Calculations on SrMg2Zn2 [I4/mmm] with DFT-HSE06 yield a calculated band gap of 0.0 eV.
Calculations on the (110) surface of LaYInGa [P4mm] (13.0 Å film) with DFT (LDA) yield a calculated band gap of 0.0 eV.
Calculations on the (100) facet of RuTa$_4$ [#87] (slab thickness = 7.2 Å) with r2SCAN+D3(BJ) yield a calculated band gap of 0.0 eV.
Calculations on Mn$_5$Si [#189] with DFT-HSE06 yield a calculated band gap of 0.0 eV.
Calculations on CHf$_2$In$_2$Ti$_4$ [#139] with DFT (LDA) yield a calculated band gap of 0.0 eV.
Calculations on Bi$_2$SSc$_2$Se$_4$Te [#12] with B3LYP yield a calculated band gap of 1.8 eV.
With PBEsol+DMFT, we obtain for four-layer hexagonal BaO$_3$Ru a calculated band gap of 0.0 eV.
Calculations on AuPSr [#109] with rev-vdW-DF2 yield a calculated band gap of 0.0 eV.
With r2SCAN+rVV10, we obtain for Nb$_2$S$_{11}$SeTa$_2$ [#6] (remark: doubtful: the gap is so narrow that the bands may be crossed or inverted) a calculated band gap of 0.1 eV.
With DFT-HSE06, we obtain for the (100) facet of Au$_3$Bi$_2$Sb [#63] (slab thickness = 6.8 Å) a calculated band gap of 0.0 eV.
Calculations on CrF$_6$InSn [#143] with HSEsol yield a calculated band gap of 3.6 eV.
Calculations on the (110) facet of Ag$_5$Au [#123] (slab thickness = 6.1 Å) with DFT-r2SCAN yield a calculated band gap of 0.0 eV.
Calculations on B2 MoW [#221] with DFT-HSE06 yield a calculated band gap of 0.0 eV.
With DD-RSH-CAM, we obtain for Li$_4$Nb$_5$O$_{32}$Ta$_7$ [#1] a calculated band gap of 5.9 eV.
With DFT-HSE06, we obtain for Al$_2$GeMgO$_6$ [#15] a calculated band gap of 4.6 eV.
With LAK, we obtain for AlLiTe$_2$ [#122] a calculated band gap of 2.9 eV.
With DFT-HSE06, we obtain for AuCdCs$_2$O [#11] a calculated band gap of 0.0 eV.
With DFT-HSE06, we obtain for the (001) facet of Pd$_4$Te [#114] (slab thickness = 8.6 Å) a calculated band gap of 0.0 eV.
Calculations on the (100) facet of Fe$_5$Sn [#12] (slab thickness = 14.3 Å) with DFT-HSE06 yield a calculated band gap of 0.0 eV.
Calculations on the (010) facet of CaRhZn [#62] (slab thickness = 8.7 Å) with DFT-r2SCAN yield a calculated band gap of 0.0 eV.
Calculations on the (110) facet of FO$_4$Rb$_3$ [#139] (slab thickness = 11.4 Å) with DFT-HSE06 (remark: doubtful) yield a calculated band gap of 0.3 eV.
Calculations on Co$_2$NiRu$_3$ [#156] with DFT-HSE06 yield a calculated band gap of 0.0 eV.
Calculations on a (110) film of AlGaPtSc (ca. 12 Å thick, in the ordered crystal's own setting, outermost Sc sites occupied by Lu) with HSE12s yield a calculated band gap of 0.0 eV.
With HSE12, we obtain for a (100) film of NiRb$_2$Sb$_2$ (ca. 7 Å thick, in the ordered crystal's own setting, outermost Sb sites occupied by P) a calculated band gap of 1.7 eV.
Calculations on the (0001) facet of hexagonal O$_3$Sm$_2$ [#164] (slab thickness = 11.5 Å) with DFT-PBEsol yield a calculated band gap of 0.0 eV. Measurements on bulk O3Sm2 (cubic, Ia-3) find a band gap of 5.0 eV.
With DFT-HSE06, we obtain for the (101) facet of Ni$_2$RhSc$_3$ [#123] (slab thickness = 9.0 Å) a calculated band gap of 0.0 eV.
With DFT-r2SCAN, we obtain for CaPt3Al2 [P6/mmm] a calculated band gap of 0.0 eV.
Calculations on Au$_4$InPd [#12] with MVS yield a calculated band gap of 0.0 eV.
With DFT-HSE06, we obtain for the (10$\bar{1}$0) facet of Ga$_3$Ir$_2$RhZr$_3$ [#189] (slab thickness = 6.2 Å) a calculated band gap of 0.0 eV.
Calculations on the (100) facet of CsF$_5$Pb$_2$ [#139] (slab thickness = 4.7 Å) with HSEsol (remark: doubtful: the cells may differ in a second way, such as a distortion that only some of them made, so their differences needn't come from the stated change) yield a calculated band gap of 5.7 eV.
With DFT-r2SCAN, we obtain for AsCdGeP [#24] a calculated band gap of 0.7 eV.
With DFT-r2SCAN, we obtain for AlHf$_2$Zr$_3$ [#38] a calculated band gap of 0.0 eV.